DFT results

La2Rh4InSn3 (P-4m2), neutral In-on-Sn antisite (5-fold site), 30-atom cell, from the pure elements / DFT (PBEsol) / ΔE$_f$: 0.78 eV
orthorhombic NiMnGe (Pnma), neutral vacant Mn site (VMn), relative to the pure elements, supercell of 24 atoms / hybrid DFT (HSE06) (remark: doubtful: it includes the strain energy of another functional's geometry) / ΔE$_f$: 1.23 eV
SrAu3Ge (C2/m), neutral Ge vacancy, 30-atom cell, from the pure elements / hybrid DFT (HSE06) (remark: doubtful: it includes the strain energy of another functional's geometry) / ΔE$_f$: 1.43 eV
triclinic Ti$_3$Zr$_4$N$_7$ (P-1), neutral Zr-on-Ti antisite (ZrTi) (site 1 of 2), relative to the pure elements, supercell of 28 atoms / rMS-RPBEl (remark: doubtful: it includes the strain energy of another functional's geometry) / ΔE$_f$: 0.04 eV
tetragonal GaNi$_3$Ca$_2$Ge$_4$ (P-4m2), neutral Ni-on-Ge antisite (NiGe) (site 2 of 3), relative to the pure elements, supercell of 30 atoms / DFT-LDA (remark: doubtful: it includes the strain energy of another functional's geometry) / ΔE$_f$: 0.85 eV
CaYAgCu (F-43m), neutral Ca vacancy, 32-atom cell, from the pure elements / r2SCAN+SOC / ΔE$_f$: 2.11 eV
CaMg8Al4 (C2/m), neutral Mg vacancy (14-fold site), 26-atom cell, from the pure elements / DFT (PBEsol) / ΔE$_f$: 1.03 eV
orthorhombic ordered Si$_{0.5}$Ge$_{0.375}$Sn$_{0.125}$ (Cmm2), neutral vacant Sn site (VSn), relative to the pure elements, supercell of 32 atoms / hybrid DFT (HSE06) (remark: doubtful: it includes the strain energy of another functional's geometry) / ΔE$_f$: 3.38 eV
Ta$_2$Se, neutral vacant Ta site (VTa) (13-fold site) in a sheet, Se-rich environment, 54 atoms per supercell / DFT (PBEsol) / ΔE$_f$: 0.05 eV
cubic GaCr$_4$Nb (F-43m), neutral Cr-on-Ga antisite (CrGa), relative to the pure elements, supercell of 24 atoms / r2SCAN+rVV10 / ΔE$_f$: 0.99 eV
monoclinic C$_2$BiO$_3$ (C2/m), neutral vacant O site (VO) (5-fold site), relative to the pure elements, supercell of 36 atoms / MACE-MPA-0+D3(BJ) (machine-learned potential) / ΔE$_f$: 3.51 eV
tetragonal ordered AlP$_{0.5}$As$_{0.25}$Sb$_{0.25}$ (I-4), neutral vacant P site (VP) (site 1 of 2), relative to the pure elements, supercell of 40 atoms / DFT (PBEsol) / ΔE$_f$: 3.21 eV